Calculated properties

Lu2Si2O7 (space group P21/m, no. 11), V_O[0] (site 5 of 5), 44 atoms per supercell, pure elements as reference by MS1 (remark: doubtful: it includes the strain energy of another functional's geometry) → formation energy 5.92 eV
(100) Ti4N3 surface (space group I4/mmm, no. 139), film 6.3 angstroms in thickness by r²SCAN → density of states within about 0.2 eV of the Fermi level 0.571 states/eV per atom
Rb2TeO2F4 (space group C2/m), (110) surface, 20.7 Å film by r²SCAN → calculated band gap 3.90 eV
HgZn2S3 (space group R3), neutral S vacancy (site 1 of 4), 24-atom cell by HSE → calculated widest gap near the Fermi level 2.247 eV, calculated gap between filled and empty levels 2.247 eV
(110) GaTaO4 surface (space group Pnc2, no. 30), film 8.5 angstroms in thickness by OFR2 (remark: doubtful: it includes the strain energy of another functional's geometry) → surface energy 1.46 J/m²
Li3Tl2Br5 (space group C2/m, no. 12) by HSE → calculated widest gap near the Fermi level 3.959 eV, calculated gap between filled and empty levels 3.959 eV
Hf4TiCN4 (space group I4/m), neutral N vacancy, 30-atom cell by r2SCAN+SOC → density of states within about 0.4 eV of the Fermi level 0.329 states/eV per atom
MgHfO3 (space group R-3), (10-11) surface, 4.4 Å film by HSE → surface energy 0.85 J/m²
Cd2Hg2Zn4Se7S (space group Pm, no. 6) by ωB97X → calculated band gap 5.32 eV
In4AlAsSb4 (space group Imm2, no. 44) by HSE → lattice constant a 4.515 Å, lattice constant b 4.515 Å, lattice constant c 31.88 Å, density 5.356 g/cm³, mean distance to the nearest neighbour 2.740 Å, shortest distance between two atoms 2.690 Å
MgSc14Hf (space group P4/mmm, no. 123), V_Sc[0] (site 4 of 5), 32 atoms per supercell, pure elements as reference by GGA-PBEsol → formation energy 1.90 eV
(110) TiMoGe4 surface (space group F222, no. 22), film 8.5 angstroms in thickness by HSEsol → ionization energy 4.38 eV
Mg2SeTe (space group R-3m, no. 166) by sX-LDA → calculated smallest direct gap 1.563 eV
La4Rh (space group I41/amd), neutral La-on-Rh antisite, 30-atom cell by optB88-vdW → density of states within about 0.4 eV of the Fermi level 1.321 states/eV per atom
(101) Cs2PoCl2Br4 surface (space group I4/mmm, no. 139), film 12.5 angstroms in thickness by SCAN+rVV10 → electron affinity 3.57 eV
(010) Cs3IrF6 surface (space group C2/m, no. 12), film 12.8 angstroms in thickness by HSE → electron affinity 1.24 eV
(010) Hg2Zn3S2Te3 surface (space group Imm2, no. 44), film 4.2 angstroms in thickness by r²SCAN → calculated smallest direct gap 1.344 eV
In2AlAs2Sb (space group I-4m2), (100) surface, 4.3 Å film by HSE → calculated smallest direct gap 1.663 eV
Sc5Si3 (space group P63/mcm), Ti substituting for Sc (8-fold site), 1 in 30 by HSE → substitution energy 0.36 eV
MgAgCl3 (space group R-3, no. 148), V_Ag[0], 40-atom supercell by GGA-PBEsol → net spin moment of the cell 1 μB, largest spin moment on one atom 0.189 μB
(110) ZnO surface (space group I4/m, no. 87), film 5.8 angstroms in thickness by vdW-DF2 (remark: doubtful: it includes the strain energy of another functional's geometry) → surface energy 0.53 J/m²
(110) MgCu2SiS2Se2 surface (space group Fmm2, no. 42), film 13.8 angstroms in thickness by r²SCAN → mean distance to the nearest neighbour 2.248 Å, distance between the film's outermost nuclei 13.63 Å, shortest distance between two atoms 2.038 Å
HfGeSiN4 (space group I212121, no. 24), V_Ge[0], 28-atom supercell by MGGAC (remark: doubtful: the cell, or its vacuum, may be too small for this result) → net spin moment of the cell 2 μB, largest spin moment on one atom 0.530 μB
(010) MgLa2RhO6 surface (space group P21/c, no. 14), film 11.2 angstroms in thickness by GGA-PBEsol → calculated band gap 0.00 eV